Computed values

mBEEF predicts that Y2CS [P63/mmc] has a volume of 19.3 Å³/atom.

DFT (r2SCAN) gives PNSe [P32] a static dielectric constant of 11.0.

DFT (r2SCAN) gives AgLa2Y [I-4m2] a formation energy of 0.05 eV/atom.

r2SCAN-L gives YNiHgGe2 [I-4m2] (+2.25% biaxial strain in the (001) plane, other dimensions held) a density of states within about 0.2 eV of the Fermi level of 0.287 states/eV per atom, an energy relative to the unstrained cell of 9.805 meV/atom and a mean in-plane stress, positive in tension of 3.918 GPa.